Calculated properties

ordered Hg0.6Zn0.4S in I-4m2 / LAK / computed Eg: 0.8 eV
ordered Hf1.5Zr0.5C in Pm, +2% uniaxial strain along [010], other dimensions held / DFT-PBEsol / DOS near EF (about ±0.2 eV): 0.555 states/eV per atom / E_strain: 5.543 meV per atom / axial stress under uniaxial loading (tensile positive): 5.660 GPa
ordered ZnS0.25Se0.75 in P3m1 / HSE03 / computed Eg: 2.4 eV
MgCaF4 in Cmcm / DFT-PBEsol / volume per atom: 13 A^3/atom
CoFeNi2 in I-4m2 / DFT (LDA) / computed Eg: 0.0 eV
WSn3Se8 in P2/m / rev-vdW-DF2 / ΔEf: -0.3 eV/atom
Cu2CaSrAs2 in P-3m1, +1.5% uniaxial strain along [0001], other dimensions held / DFT (LDA) / DOS near EF (about ±0.2 eV): 0.138 states/eV per atom
ordered Sn0.125Si0.875 in P-4m2 / DFT (r2SCAN) / density: 3.016 g/cm3 / mean nearest-neighbour distance: 2.394 Å / a: 3.936 Å / cell length c: 11.20 Å / average nearest-neighbor distance at the 4-coordinate Sn site: 2.543 Å
ZrHf3Se3Te5 in P3m1, at 3 GPa / HSE06+D3(BJ) / DOS near EF (about ±0.4 eV): 0.178 states/eV per atom
Ga2Sr4C in I41/amd / AM05 / DOS near EF (about ±0.4 eV): 0.926 states/eV per atom
BaSr2Zn3O6 in C2 / r²SCAN+rVV10 / volume per atom: 16 A^3/atom
Al3Fe4Mn in P4/mmm / DFT (r2SCAN) (remark: doubtful: it relaxed to a cell whose proportions differ from the given one's by over 8%) / DOS near EF (about ±0.2 eV): 0.674 states/eV per atom / spin polarization around the Fermi energy: -39.96 % / C11: 102.5 GPa / C12: 182.1 GPa / C13: 62.71 GPa / C33: 226.2 GPa